Computed values

attack by HF(aq) on the SiON model cluster Si(NH2)(OH)2-OSiH3 with rupture of the Si–O bond, 3 further explicit waters, etchant at 1 mol/L, associative path by ωB97M-V/SMD//B3LYP-D4 (remark: this method missed its lab check; probably overstates the barrier, as another protonated group would leave first) => gas-phase ΔEel part of the activation Gibbs energy at 25 °C 74.7 kJ mol⁻¹, continuum solvation contribution to the Gibbs energy of activation at 25 °C 0.3 kJ mol⁻¹, contribution of the zero-point energy change to the free energy of activation at 25 °C -11.0 kJ mol⁻¹, thermal correction to ΔH‡ at 25 °C (ZPE not included) -6.8 kJ mol⁻¹, entropic contribution (−TΔS‡) to the Gibbs free energy of activation at 25 °C 18.3 kJ mol⁻¹
the aqueous oxidation of the Si-Si bond of SiH3-SiH3 (a cluster model of silicon) by peracetic acid with HF, 3 further explicit waters, etchant at 1 mol/L, its parts already together, one-step oxidation by ωB97M-V/SMD//B3LYP-D4 (remark: this method missed its lab check) => gas-phase ΔEel part of the activation Gibbs energy at 25 °C 92.1 kJ mol⁻¹, continuum solvation contribution to the Gibbs energy of activation at 25 °C -15.7 kJ mol⁻¹, contribution of the zero-point energy change to the free energy of activation at 25 °C -1.9 kJ mol⁻¹, thermal correction to ΔH‡ at 25 °C (ZPE not included) 0.2 kJ mol⁻¹, entropic contribution (−TΔS‡) to the Gibbs free energy of activation at 25 °C 46.1 kJ mol⁻¹
rupture of the Si–N linkage of Si(NH2)F2–N(SiH3)2 (a molecular model of silicon nitride) on reaction with the F⁻ ion in water, 3 further explicit waters, etchant at 1 mol/L, associative path by ωB97M-V/SMD//B3LYP-D4 (remark: this method missed its lab check; probably overstates the barrier, as another protonated group would leave first; ωB97M-V's Si-N barriers are far below those from measured etch rates) => gas-phase ΔEel part of the activation Gibbs energy at 25 °C 63.9 kJ mol⁻¹, continuum solvation contribution to the Gibbs energy of activation at 25 °C 12.8 kJ mol⁻¹, contribution of the zero-point energy change to the free energy of activation at 25 °C -10.0 kJ mol⁻¹, thermal correction to ΔH‡ at 25 °C (ZPE not included) -4.1 kJ mol⁻¹, entropic contribution (−TΔS‡) to the Gibbs free energy of activation at 25 °C 9.1 kJ mol⁻¹
the aqueous cleavage of the Si-C bond of Si(OH)3-CH2SiH3 (a cluster model of SiC or SiCO) by acid hydrolysis with H3O⁺, 4 further explicit waters, etchant at 1 mol/L, direct path with no adduct by ωB97M-V/SMD//B3LYP-D4 (remark: this method missed its lab check; probably too high, as the hydronium must stay beside the bond) => gas-phase ΔEel part of the activation Gibbs energy at 25 °C 36.5 kJ mol⁻¹, continuum solvation contribution to the Gibbs energy of activation at 25 °C 63.4 kJ mol⁻¹, contribution of the zero-point energy change to the free energy of activation at 25 °C 2.8 kJ mol⁻¹, thermal correction to ΔH‡ at 25 °C (ZPE not included) -3.9 kJ mol⁻¹, entropic contribution (−TΔS‡) to the Gibbs free energy of activation at 25 °C 61.9 kJ mol⁻¹
aqueous-phase B–F hydrolysis of [B(OH)F2–F]⁻ with H3O⁺ acting as the acid, 3 further explicit waters, etchant at 1 mol/L, dissociative path by ωB97M-V/SMD//B3LYP-D4 (remark: this method missed its lab check; rough, as its top isn't a saddle) => gas-phase ΔEel part of the activation Gibbs energy at 25 °C -458.1 kJ mol⁻¹, continuum solvation contribution to the Gibbs energy of activation at 25 °C 478.1 kJ mol⁻¹, contribution of the zero-point energy change to the free energy of activation at 25 °C 3.0 kJ mol⁻¹, thermal correction to ΔH‡ at 25 °C (ZPE not included) -0.4 kJ mol⁻¹, entropic contribution (−TΔS‡) to the Gibbs free energy of activation at 25 °C 50.2 kJ mol⁻¹
Sc–O bond cleavage in Sc(OH)F(H2O)-OSc(OH)2(H2O) (a cluster model of Sc2O3) by F⁻ in aqueous solution, 3 further explicit waters, etchant at 1 mol/L, a path on which the metal first binds the new group by ωB97M-V/SMD//B3LYP-D4 (remark: this method missed its lab check; the metal has fewer neighbors than in many solids, so may react far more easily than its film; the metal may hold too few waters; ωB97M-V's barriers on metals are below measured ones; forms with a further bridge, which can be much lower, were left out) => gas-phase ΔEel part of the activation Gibbs energy at 25 °C 48.5 kJ mol⁻¹, continuum solvation contribution to the Gibbs energy of activation at 25 °C -0.4 kJ mol⁻¹, contribution of the zero-point energy change to the free energy of activation at 25 °C -0.1 kJ mol⁻¹, thermal correction to ΔH‡ at 25 °C (ZPE not included) -3.9 kJ mol⁻¹, entropic contribution (−TΔS‡) to the Gibbs free energy of activation at 25 °C 8.3 kJ mol⁻¹
the aqueous cleavage of the Ga-O bond of Ga(OH)2(H2O)-OIn(OH)2(H2O) (a cluster model of an oxide of In, Ga, Zn or Sn, such as IGZO or ITO) by H2O2 (keeping its O-O bond), 3 further explicit waters, etchant at 1 mol/L, a path on which the metal first binds the new group by ωB97M-V/SMD//B3LYP-D4 (remark: this method missed its lab check; the metal has fewer neighbors than in many solids, so may react far more easily than its film; the metal may hold too few waters; ωB97M-V's barriers on metals are below measured ones; forms with a further bridge, which can be much lower, were left out) => gas-phase ΔEel part of the activation Gibbs energy at 25 °C 50.1 kJ mol⁻¹, continuum solvation contribution to the Gibbs energy of activation at 25 °C -13.6 kJ mol⁻¹, contribution of the zero-point energy change to the free energy of activation at 25 °C -2.2 kJ mol⁻¹, thermal correction to ΔH‡ at 25 °C (ZPE not included) -3.6 kJ mol⁻¹, entropic contribution (−TΔS‡) to the Gibbs free energy of activation at 25 °C 7.8 kJ mol⁻¹
the aqueous cleavage of the Si-O bond of C6H18O3Si3 (SMILES C[Si]1(C)O[Si](C)(C)[O:2][Si:1](C)(C)O1, between its mapped atoms) by water, 3 further explicit waters, in pure water, direct path with no adduct by ωB97M-V/SMD//B3LYP-D4 (remark: this method missed its lab check) => gas-phase ΔEel part of the activation Gibbs energy at 25 °C 114.8 kJ mol⁻¹, continuum solvation contribution to the Gibbs energy of activation at 25 °C -25.6 kJ mol⁻¹, contribution of the zero-point energy change to the free energy of activation at 25 °C -0.7 kJ mol⁻¹, thermal correction to ΔH‡ at 25 °C (ZPE not included) -5.1 kJ mol⁻¹, entropic contribution (−TΔS‡) to the Gibbs free energy of activation at 25 °C 58.9 kJ mol⁻¹
the aqueous cleavage of the Si-O bond of Si(CH3)(OH)2-OH (a cluster model of a low-k organosilicate) by HF2⁻, 3 further explicit waters, etchant at 1 mol/L, associative path by ωB97M-V/SMD//B3LYP-D4 (remark: this method missed its lab check) => gas-phase ΔEel part of the activation Gibbs energy at 25 °C -68.3 kJ mol⁻¹, continuum solvation contribution to the Gibbs energy of activation at 25 °C 66.0 kJ mol⁻¹, contribution of the zero-point energy change to the free energy of activation at 25 °C 11.0 kJ mol⁻¹, thermal correction to ΔH‡ at 25 °C (ZPE not included) -2.8 kJ mol⁻¹, entropic contribution (−TΔS‡) to the Gibbs free energy of activation at 25 °C 57.7 kJ mol⁻¹
the aqueous cleavage of the Si-N bond of Si(OH)3-NH2 (a cluster model of silicon nitride) by acid hydrolysis with H3O⁺, no further explicit waters, etchant at 1 mol/L, associative path by ωB97M-V/SMD//B3LYP-D4 (remark: this method missed its lab check; with so few waters the separated reactants lie too high, so the etchant seems too reactive; ωB97M-V's Si-N barriers are far below those from measured etch rates) => gas-phase ΔEel part of the activation Gibbs energy at 25 °C 58.4 kJ mol⁻¹, continuum solvation contribution to the Gibbs energy of activation at 25 °C 14.6 kJ mol⁻¹, contribution of the zero-point energy change to the free energy of activation at 25 °C -5.3 kJ mol⁻¹, thermal correction to ΔH‡ at 25 °C (ZPE not included) -0.4 kJ mol⁻¹, entropic contribution (−TΔS‡) to the Gibbs free energy of activation at 25 °C 2.0 kJ mol⁻¹
the aqueous cleavage of the Ge-O bond of Ge(OH)2F-OGe(OH)3 (a cluster model of GeO2) by OH⁻, 3 further explicit waters, etchant at 1 mol/L, associative path by ωB97M-V/SMD//B3LYP-D4 (remark: this method missed its lab check) => gas-phase ΔEel part of the activation Gibbs energy at 25 °C 34.5 kJ mol⁻¹, continuum solvation contribution to the Gibbs energy of activation at 25 °C 20.2 kJ mol⁻¹, contribution of the zero-point energy change to the free energy of activation at 25 °C -0.3 kJ mol⁻¹, thermal correction to ΔH‡ at 25 °C (ZPE not included) -3.4 kJ mol⁻¹, entropic contribution (−TΔS‡) to the Gibbs free energy of activation at 25 °C 6.6 kJ mol⁻¹
aqueous-phase peroxyacetic acid oxidation of the Si-H bond in a SiH(GeH3)F-H cluster representing SiGe, 3 further explicit waters, etchant at 1 mol/L, multistep oxidation by ωB97M-V/SMD//B3LYP-D4 (remark: this method missed its lab check) => gas-phase ΔEel part of the activation Gibbs energy at 25 °C 72.0 kJ mol⁻¹, continuum solvation contribution to the Gibbs energy of activation at 25 °C -30.2 kJ mol⁻¹, contribution of the zero-point energy change to the free energy of activation at 25 °C -1.1 kJ mol⁻¹, thermal correction to ΔH‡ at 25 °C (ZPE not included) 0.6 kJ mol⁻¹, entropic contribution (−TΔS‡) to the Gibbs free energy of activation at 25 °C 49.2 kJ mol⁻¹
reaction in water in which H2O2 oxidizes the Si–C bond of SiF3-CH3 (a molecular model of an organosilicate low-k material), 3 further explicit waters, etchant at 1 mol/L, multistep oxidation by ωB97M-V/SMD//B3LYP-D4 (remark: this method missed its lab check; probably too high, as this functional overestimates saddles with a long O-O bond) => gas-phase ΔEel part of the activation Gibbs energy at 25 °C 92.6 kJ mol⁻¹, continuum solvation contribution to the Gibbs energy of activation at 25 °C -3.6 kJ mol⁻¹, contribution of the zero-point energy change to the free energy of activation at 25 °C 1.6 kJ mol⁻¹, thermal correction to ΔH‡ at 25 °C (ZPE not included) -0.7 kJ mol⁻¹, entropic contribution (−TΔS‡) to the Gibbs free energy of activation at 25 °C 51.2 kJ mol⁻¹
the aqueous cleavage of the Ge-O bond of GeF3-OGe(OH)3 (a cluster model of GeO2) by H3PO4, 3 further explicit waters, etchant at 1 mol/L, associative path by ωB97M-V/SMD//B3LYP-D4 (remark: this method missed its lab check) => gas-phase ΔEel part of the activation Gibbs energy at 25 °C 14.3 kJ mol⁻¹, continuum solvation contribution to the Gibbs energy of activation at 25 °C 35.1 kJ mol⁻¹, contribution of the zero-point energy change to the free energy of activation at 25 °C -1.7 kJ mol⁻¹, thermal correction to ΔH‡ at 25 °C (ZPE not included) -1.7 kJ mol⁻¹, entropic contribution (−TΔS‡) to the Gibbs free energy of activation at 25 °C 2.7 kJ mol⁻¹
wet-etch reaction in which aqueous F⁻ breaks the Si-Si bond of silicon modeled as a SiH2(OH)-Si(SiH3)3 cluster, 3 further explicit waters, etchant at 1 mol/L, associative path by ωB97M-V/SMD//B3LYP-D4 (remark: this method missed its lab check; B3LYP-D4 and ωB97M-V disagree, so the saddle may be misplaced) => gas-phase ΔEel part of the activation Gibbs energy at 25 °C -86.4 kJ mol⁻¹, continuum solvation contribution to the Gibbs energy of activation at 25 °C 82.4 kJ mol⁻¹, contribution of the zero-point energy change to the free energy of activation at 25 °C 0.2 kJ mol⁻¹, thermal correction to ΔH‡ at 25 °C (ZPE not included) 5.9 kJ mol⁻¹, entropic contribution (−TΔS‡) to the Gibbs free energy of activation at 25 °C 40.9 kJ mol⁻¹
the aqueous oxidation of the Ge-Si bond of Ge(OSiH3)3-SiH3 (a cluster model of SiGe under its native oxide) by HO2⁻, 3 further explicit waters, etchant at 1 mol/L, multistep oxidation by ωB97M-V/SMD//B3LYP-D4 (remark: this method missed its lab check; another path, with a much lower barrier, may be taken instead; ωB97M-V's barriers for Ge and SiGe are far above those from measured etch rates) => gas-phase ΔEel part of the activation Gibbs energy at 25 °C 70.4 kJ mol⁻¹, continuum solvation contribution to the Gibbs energy of activation at 25 °C -13.3 kJ mol⁻¹, contribution of the zero-point energy change to the free energy of activation at 25 °C -5.8 kJ mol⁻¹, thermal correction to ΔH‡ at 25 °C (ZPE not included) 0.2 kJ mol⁻¹, entropic contribution (−TΔS‡) to the Gibbs free energy of activation at 25 °C 0.2 kJ mol⁻¹
aqueous cleavage of the Sn-O bond of Sn(OH)3-OIn(OH)2(H2O) (a cluster model of an oxide of In, Ga, Zn or Sn, such as IGZO or ITO) by H2O2 (keeping its O-O bond), 3 further explicit waters, etchant at 1 mol/L, a path on which the metal first binds the new group by ωB97M-V/SMD//B3LYP-D4 (remark: this method missed its lab check; the metal has fewer neighbors than in many solids, so may react far more easily than its film; the metal may hold too few waters; ωB97M-V's barriers on metals are below measured ones; forms with a further bridge, which can be much lower, were left out) => gas-phase ΔEel part of the activation Gibbs energy at 25 °C -2.9 kJ mol⁻¹, continuum solvation contribution to the Gibbs energy of activation at 25 °C 39.8 kJ mol⁻¹, contribution of the zero-point energy change to the free energy of activation at 25 °C 3.8 kJ mol⁻¹, thermal correction to ΔH‡ at 25 °C (ZPE not included) -2.0 kJ mol⁻¹, entropic contribution (−TΔS‡) to the Gibbs free energy of activation at 25 °C 4.1 kJ mol⁻¹
aqueous reaction in which water, with the aid of HF, breaks the Si-Br bond on post-halogen-etch silicon (modeled as the cluster SiH2(SiH3)-Br), 3 further explicit waters, etchant at 1 mol/L, associative path by ωB97M-V/SMD//B3LYP-D4 (remark: this method missed its lab check; rough, as its top isn't a saddle) => gas-phase ΔEel part of the activation Gibbs energy at 25 °C -10.3 kJ mol⁻¹, continuum solvation contribution to the Gibbs energy of activation at 25 °C 63.8 kJ mol⁻¹, contribution of the zero-point energy change to the free energy of activation at 25 °C -7.1 kJ mol⁻¹, thermal correction to ΔH‡ at 25 °C (ZPE not included) -0.3 kJ mol⁻¹, entropic contribution (−TΔS‡) to the Gibbs free energy of activation at 25 °C -0.4 kJ mol⁻¹
wet-etch step in which HF in water breaks the In-P bond of the InP cluster model In(OH)2(H2O)-PH2, no further explicit waters, etchant at 1 mol/L, a path on which the metal first binds the new group by ωB97M-V/SMD//B3LYP-D4 (remark: this method missed its lab check; the metal has fewer neighbors than in many solids, so may react far more easily than its film; the metal may hold too few waters; ωB97M-V's barriers on metals are below measured ones) => gas-phase ΔEel part of the activation Gibbs energy at 25 °C 143.0 kJ mol⁻¹, continuum solvation contribution to the Gibbs energy of activation at 25 °C -23.9 kJ mol⁻¹, contribution of the zero-point energy change to the free energy of activation at 25 °C -15.3 kJ mol⁻¹, thermal correction to ΔH‡ at 25 °C (ZPE not included) -1.3 kJ mol⁻¹, entropic contribution (−TΔS‡) to the Gibbs free energy of activation at 25 °C 2.6 kJ mol⁻¹
breaking of the Ti-O bond in a cluster model of TiO2, Ti(OH)3-OTi(OH)3, on reaction with OH⁻ in the aqueous phase, 3 further explicit waters, etchant at 1 mol/L, hydrolysis by ωB97M-V/SMD//B3LYP-D4 (remark: this method missed its lab check; the metal has fewer neighbors than in many solids, so may react far more easily than its film; the metal may hold too few waters; ωB97M-V's barriers on metals are below measured ones; forms with a further bridge, which can be much lower, were left out) => gas-phase ΔEel part of the activation Gibbs energy at 25 °C 36.5 kJ mol⁻¹, continuum solvation contribution to the Gibbs energy of activation at 25 °C 2.1 kJ mol⁻¹, contribution of the zero-point energy change to the free energy of activation at 25 °C -4.9 kJ mol⁻¹, thermal correction to ΔH‡ at 25 °C (ZPE not included) -2.1 kJ mol⁻¹, entropic contribution (−TΔS‡) to the Gibbs free energy of activation at 25 °C 4.6 kJ mol⁻¹
aqueous oxidation of the Si-Si bond of Si(OSiH3)(SiH3)2-SiH3 (a cluster model of silicon under its native oxide) by peracetic acid, 3 further explicit waters, etchant at 1 mol/L, multistep oxidation by ωB97M-V/SMD//B3LYP-D4 (remark: this method missed its lab check) => gas-phase ΔEel part of the activation Gibbs energy at 25 °C 90.9 kJ mol⁻¹, continuum solvation contribution to the Gibbs energy of activation at 25 °C -55.5 kJ mol⁻¹, contribution of the zero-point energy change to the free energy of activation at 25 °C 2.6 kJ mol⁻¹, thermal correction to ΔH‡ at 25 °C (ZPE not included) -0.8 kJ mol⁻¹, entropic contribution (−TΔS‡) to the Gibbs free energy of activation at 25 °C 59.3 kJ mol⁻¹
Si–C bond cleavage in the SiC or SiCO cluster model Si(OH)3-CH2SiH3 by HF2⁻ in aqueous solution, no further explicit waters, etchant at 1 mol/L, associative path by ωB97M-V/SMD//B3LYP-D4 (remark: this method missed its lab check; B3LYP-D4 and ωB97M-V disagree, so the saddle may be misplaced; with so few waters the separated reactants lie too high, so the etchant seems too reactive) => gas-phase ΔEel part of the activation Gibbs energy at 25 °C 98.0 kJ mol⁻¹, continuum solvation contribution to the Gibbs energy of activation at 25 °C 27.0 kJ mol⁻¹, contribution of the zero-point energy change to the free energy of activation at 25 °C -4.6 kJ mol⁻¹, thermal correction to ΔH‡ at 25 °C (ZPE not included) 0.2 kJ mol⁻¹, entropic contribution (−TΔS‡) to the Gibbs free energy of activation at 25 °C 1.0 kJ mol⁻¹
Si–O bond cleavage in Si(OH)3-OSiH3 (a cluster model of SiO2) by F⁻ in aqueous solution, 1 further explicit water, etchant at 1 mol/L, associative path by ωB97M-V/SMD//B3LYP-D4 (remark: this method missed its lab check; with so few waters the separated reactants lie too high, so the etchant seems too reactive) => gas-phase ΔEel part of the activation Gibbs energy at 25 °C 15.0 kJ mol⁻¹, continuum solvation contribution to the Gibbs energy of activation at 25 °C 25.6 kJ mol⁻¹, contribution of the zero-point energy change to the free energy of activation at 25 °C -3.4 kJ mol⁻¹, thermal correction to ΔH‡ at 25 °C (ZPE not included) -2.5 kJ mol⁻¹, entropic contribution (−TΔS‡) to the Gibbs free energy of activation at 25 °C 5.1 kJ mol⁻¹
the aqueous cleavage of the Si-H bond of SiH(SiH3)2-H (a cluster model of silicon) by F⁻, 4 further explicit waters, etchant at 1 mol/L, associative path by ωB97M-V/SMD//B3LYP-D4 (remark: this method missed its lab check) => gas-phase ΔEel part of the activation Gibbs energy at 25 °C 13.0 kJ mol⁻¹, continuum solvation contribution to the Gibbs energy of activation at 25 °C 47.3 kJ mol⁻¹, contribution of the zero-point energy change to the free energy of activation at 25 °C -0.3 kJ mol⁻¹, thermal correction to ΔH‡ at 25 °C (ZPE not included) -0.9 kJ mol⁻¹, entropic contribution (−TΔS‡) to the Gibbs free energy of activation at 25 °C 52.9 kJ mol⁻¹
hydrolytic Si–N scission mediated by aqueous HF in a Si(NHSiH3)3-NH2 cluster representing silicon nitride, 3 further explicit waters, etchant at 1 mol/L, associative path by ωB97M-V/SMD//B3LYP-D4 (remark: this method missed its lab check; ωB97M-V's Si-N barriers are far below those from measured etch rates) => gas-phase ΔEel part of the activation Gibbs energy at 25 °C 117.9 kJ mol⁻¹, continuum solvation contribution to the Gibbs energy of activation at 25 °C -30.5 kJ mol⁻¹, contribution of the zero-point energy change to the free energy of activation at 25 °C -5.6 kJ mol⁻¹, thermal correction to ΔH‡ at 25 °C (ZPE not included) -1.3 kJ mol⁻¹, entropic contribution (−TΔS‡) to the Gibbs free energy of activation at 25 °C 1.2 kJ mol⁻¹
the aqueous cleavage of the Si-H bond of Si(GeH3)2(OH)-H (a cluster model of SiGe) by water, 3 further explicit waters, in pure water, associative path by ωB97M-V/SMD//B3LYP-D4 (remark: this method missed its lab check) => gas-phase ΔEel part of the activation Gibbs energy at 25 °C 83.1 kJ mol⁻¹, continuum solvation contribution to the Gibbs energy of activation at 25 °C -17.0 kJ mol⁻¹, contribution of the zero-point energy change to the free energy of activation at 25 °C -8.4 kJ mol⁻¹, thermal correction to ΔH‡ at 25 °C (ZPE not included) -1.1 kJ mol⁻¹, entropic contribution (−TΔS‡) to the Gibbs free energy of activation at 25 °C 46.4 kJ mol⁻¹
cleavage of the Si–F bond in the Si(SiH3)3–F cluster model of halogen-etched silicon by OH⁻ in aqueous solution, 6 further explicit waters, etchant at 1 mol/L, associative path by ωB97M-V/SMD//B3LYP-D4 (remark: this method missed its lab check; rough, as its top isn't a saddle) => gas-phase ΔEel part of the activation Gibbs energy at 25 °C -77.1 kJ mol⁻¹, continuum solvation contribution to the Gibbs energy of activation at 25 °C 36.7 kJ mol⁻¹, contribution of the zero-point energy change to the free energy of activation at 25 °C 8.9 kJ mol⁻¹, thermal correction to ΔH‡ at 25 °C (ZPE not included) 1.8 kJ mol⁻¹, entropic contribution (−TΔS‡) to the Gibbs free energy of activation at 25 °C 50.2 kJ mol⁻¹
aqueous cleavage of the B-O bond of B(OH)2-OPO(OH)2 (a cluster model of borophosphosilicate glass) by water (helped by H3PO4), 3 further explicit waters, etchant at 1 mol/L, associative path by ωB97M-V/SMD//B3LYP-D4 (remark: this method missed its lab check) => gas-phase ΔEel part of the activation Gibbs energy at 25 °C 69.2 kJ mol⁻¹, continuum solvation contribution to the Gibbs energy of activation at 25 °C -40.2 kJ mol⁻¹, contribution of the zero-point energy change to the free energy of activation at 25 °C -0.6 kJ mol⁻¹, thermal correction to ΔH‡ at 25 °C (ZPE not included) -3.1 kJ mol⁻¹, entropic contribution (−TΔS‡) to the Gibbs free energy of activation at 25 °C 6.4 kJ mol⁻¹
aqueous cleavage of the Si-O bond of Si(C(CH3)3)(OH)2-OSiH3 (a cluster model of a low-k film or a silane's monolayer) by OH⁻, 3 further explicit waters, etchant at 1 mol/L, associative path by ωB97M-V/SMD//B3LYP-D4 (remark: this method missed its lab check) => gas-phase ΔEel part of the activation Gibbs energy at 25 °C 65.6 kJ mol⁻¹, continuum solvation contribution to the Gibbs energy of activation at 25 °C 1.6 kJ mol⁻¹, contribution of the zero-point energy change to the free energy of activation at 25 °C 1.2 kJ mol⁻¹, thermal correction to ΔH‡ at 25 °C (ZPE not included) -4.3 kJ mol⁻¹, entropic contribution (−TΔS‡) to the Gibbs free energy of activation at 25 °C 10.1 kJ mol⁻¹
Ti(OH)3-NH2 + HCl reaction in water (Ti–N cleavage, cluster model of an oxidized Ti nitride surface), 3 further explicit waters, etchant at 1 mol/L, its parts already together, a path on which the metal first binds the new group by ωB97M-V/SMD//B3LYP-D4 (remark: this method missed its lab check; a lower path may exist; the metal has fewer neighbors than in many solids, so may react far more easily than its film; the metal may hold too few waters; ωB97M-V's barriers on metals are below measured ones) => gas-phase ΔEel part of the activation Gibbs energy at 25 °C 90.1 kJ mol⁻¹, continuum solvation contribution to the Gibbs energy of activation at 25 °C 41.2 kJ mol⁻¹, contribution of the zero-point energy change to the free energy of activation at 25 °C -15.2 kJ mol⁻¹, thermal correction to ΔH‡ at 25 °C (ZPE not included) -0.7 kJ mol⁻¹, entropic contribution (−TΔS‡) to the Gibbs free energy of activation at 25 °C 0.9 kJ mol⁻¹
Si–Cl bond rupture by F⁻(aq) in the post-halogen-etch silicon model cluster SiH(SiH3)2–Cl, 3 further explicit waters, etchant at 1 mol/L, associative path by ωB97M-V/SMD//B3LYP-D4 (remark: this method missed its lab check; rough, as its top isn't a saddle) => gas-phase ΔEel part of the activation Gibbs energy at 25 °C 74.4 kJ mol⁻¹, continuum solvation contribution to the Gibbs energy of activation at 25 °C -40.1 kJ mol⁻¹, contribution of the zero-point energy change to the free energy of activation at 25 °C -2.7 kJ mol⁻¹, thermal correction to ΔH‡ at 25 °C (ZPE not included) -0.8 kJ mol⁻¹, entropic contribution (−TΔS‡) to the Gibbs free energy of activation at 25 °C 0.4 kJ mol⁻¹
oxidative attack by aqueous H2O2 on the Ge–H bond of the Ge model cluster GeH(GeH3)2-H, no further explicit waters, etchant at 1 mol/L, one-step oxidation by ωB97M-V/SMD//B3LYP-D4 (remark: this method missed its lab check; a closed shell was kept, though an open one is lower; B3LYP-D4 and ωB97M-V disagree, so the saddle may be misplaced; probably too high, as this functional overestimates saddles with a long O-O bond; ωB97M-V's barriers for Ge and SiGe are far above those from measured etch rates) => gas-phase ΔEel part of the activation Gibbs energy at 25 °C 146.1 kJ mol⁻¹, continuum solvation contribution to the Gibbs energy of activation at 25 °C -8.7 kJ mol⁻¹, contribution of the zero-point energy change to the free energy of activation at 25 °C -9.1 kJ mol⁻¹, thermal correction to ΔH‡ at 25 °C (ZPE not included) 4.1 kJ mol⁻¹, entropic contribution (−TΔS‡) to the Gibbs free energy of activation at 25 °C 30.2 kJ mol⁻¹